DFT results

CaMg6In2 in P4/mmm
functional: DFT-HSE06
cell volume per atom: 25.3 Å^3/atom

WRh3 in P6_3/mmc
functional: DFT-HSE06
lowest optical phonon frequency at Γ (imaginary shown as negative): 101.9 cm⁻¹

As4SOSe4 in Cm
functional: rSCAN
calculated VBM–CBM gap: 0.97 eV

NbAl4 in R-3m
functional: MACE-MPA-0 (machine-learned potential)
elastic stiffness constant C44: 39.40 GPa
Voigt-Reuss-Hill Poisson ratio ν_VRH: 0.384
polycrystalline P-wave velocity: 5.961 km s⁻¹
S-wave velocity of the polycrystalline material: 2.587 km s⁻¹
elastic Debye temperature θ_D: 338.5 K

YSc2In3N6 in P3m1
functional: DFT-PBEsol
elastic Debye temperature θ_D: 569.7 K

Pb3SnSe4 in R-3m
functional: DFT-HSE06
calculated VBM–CBM gap: 0.47 eV

RuPt2 in P-3m1
functional: DFT (LDA)
cell volume per atom: 14.2 Å^3/atom

Ba4BiAsO8 in Cmmm, uniaxial [100] strain of +1.5%
functional: DFT-PBEsol
lowest optical phonon frequency at Γ (imaginary shown as negative): -58.56 cm⁻¹

GaB2N2P in I-4m2, biaxially strained by +2.4% in the (001) plane
functional: DFT-PBEsol
a-axis lattice constant: 3.047 angstrom
cell parameter along the c axis: 12.73 angstrom
density: 4.226 g/cm³
mean nearest-neighbour (NN) spacing: 1.797 angstrom
shortest Ga nearest-neighbour distance: 1.930 angstrom
largest Ga–ligand distance in the first coordination shell: 1.930 angstrom

MgHfRuRh in F-43m
functional: DFT-PBEsol
DOS near E_F (about ±0.2 eV): 0.563 states/eV per atom
mean magnitude of the group velocity on the Fermi surface: 5.444 10⁵ m/s
polycrystalline shear modulus in the Voigt-Reuss-Hill approximation: 80.91 GPa
Young's modulus (Voigt–Reuss–Hill average): 210.1 GPa
elastic stiffness constant C11: 282.7 GPa
elastic stiffness constant C12: 119.0 GPa

K2BiOF5 in I4mm
functional: SevenNet-0 (machine-learned potential)
lowest optical phonon frequency at Γ (imaginary shown as negative): -47.71 cm⁻¹

Zr8MgAl in P4/m
functional: PET-OMat-S (machine-learned potential)
B_0: 78 GPa